First-principles data

SevenNet-0 (machine-learned potential) run on CaMgAg4 (space group F-43m), Li on the Mg site (Li_Mg), on 1 of 4 sublattice sites finished: ΔE_sub = -0.01 eV
r2SCAN meta-GGA run on Ta3W2Mo (space group Pm), neutral missing Ta atom (v_Ta) (next to 4 Mo, 4 Ta and 6 W), cell size N_atoms = 36 finished: N(E) within ~0.4 eV of EF = 0.733 states/eV per atom
BEEF-vdW run on Sr4Ag4Te3SBr4 (space group I4mm) finished: CBM effective mass = 0.22 mₑ
r2SCAN+D3(BJ)-ATM run on ordered In0.2Al0.8P (100) surface (space group I-4), slab thickness = 13.1 Å finished: specific surface energy = 1.84 J/m²
PET-OMat-S (machine-learned potential) run on SnGe2SeTe2 (space group Cm) finished: bulk elastic modulus = 29 GPa
r2SCAN meta-GGA run on Zr4AgZn (110) surface (space group P4/mmm), slab thickness = 9.2 Å finished: ⟨dNN⟩ = 2.887 Å, distance between the top and bottom atomic planes of the slab = 7.498 Å, shortest nearest-neighbor distance = 2.840 Å
MACE-MPA-0 (machine-learned potential) run on Ca3Ir2B (space group C2/c) finished: atomic volume = 22.1 A^3/atom
DFT-LDA run on PdPtGe (space group P31m), neutral Pt-on-Ge antisite (Pt_Ge) (next to 3 Pd and 6 Pt), cell size N_atoms = 27 finished: N(E) within ~0.4 eV of EF = 0.489 states/eV per atom
GGA-PBEsol run on TiWN2 (space group P3m1), neutral Ti-on-W antisite (Ti_W) (site 1 of 2), 32-atom cell, chemical potentials of the pure elements finished: ΔEf = -2.22 eV
GGA-PBEsol run on Sc4C2F (11-20) surface (space group R-3m), slab thickness = 8.2 Å finished: vacuum work function = 3.03 eV
N12 run on CoPtCu (space group I4mm), (110) surface, 11.3 Å film finished: net magnetization = 0.65 μ_B/atom
r2SCAN meta-GGA run on PdZrSb2, thin (100)-oriented layer, slab thickness of about 8 Å, indexed in the ordered cell, Sb atoms nearest the surface replaced with As finished: vacuum work function = 4.55 eV
r2SCAN meta-GGA run on BaAg2GaSn (space group P4/nmm) finished: formation enthalpy = -0.35 eV per atom
GGA-PBEsol run on Ba2Pd4AuGe3 (space group P-4m2), Hg on the Au site (Hg_Au), on 1 of 4 sublattice sites finished: ΔE_sub = -0.12 eV
DFT-LDA run on Ge5Si7 (space group Pm), C on the Ge site (C_Ge) (site 1 of 5), on 1 of 10 sublattice sites finished: ΔE_sub = 1.41 eV
BEEF-vdW run on Ti4Co5Ag (110) surface (space group P4/mmm), slab thickness = 6.3 Å (remark: doubtful: it includes the strain energy of another functional's geometry) finished: specific surface energy = 1.91 J/m²